Q: What does GGA-PBEsol give for a sheet of NbS2 (P63/mmc) (5 layers)?
A: The electronic DOS in a window of about ±0.2 eV centered on the Fermi energy is 0.849 states/eV per atom.

Q: What does r²SCAN give for a (110) slab of LiNaCl<sub>2</sub> (P4/mmm) (thickness t = 5.4 Å) (remark: doubtful: it includes the strain energy of another functional's geometry)?
A: The surface formation energy is 0.17 J m-2.

Task: estimate the r²SCAN result for a neutral Ta-on-W antisite in W<sub>2</sub>TaN<sub>3</sub> (P-6m2) (supercell size: 24 atoms, reference: pure elements) (remark: doubtful: it includes the strain energy of another functional's geometry).
Answer: E<sub>form</sub> -2.55 eV

Task: estimate the PET-OMat-S (machine-learned potential) result for a neutral Cu interstitial in SnCSi<sub>6</sub> (P-42m) (supercell size: 32 atoms, reference: pure elements).
Answer: E<sub>form</sub> 0.52 eV

Q: What does LDA give for ZrNCl (R-3m)?
A: The direction-averaged hole mass m<sub>h</sub> (harmonic mean) is 0.893 m_0.

Task: estimate the GGA-PBE result for a neutral B interstitial in C54 TiSi<sub>2</sub> (36-atom supercell, Si-rich conditions) (remark: doubtful: it includes the strain energy of another functional's geometry).
Answer: E<sub>form</sub> 0.88 eV

Q: What does GGA-PBEsol give for Nb at the Ti position in cubic TiSrO<sub>3</sub> (substitution level 1/7)?
A: The substitutional energy is 1.14 eV.

Task: estimate the GGA-PBE result for Se substituting for Sb in InGa2As2Sb (P3m1) (1 in 4) (remark: doubtful: it includes the strain energy of another functional's geometry).
Answer: substitutional energy -0.30 eV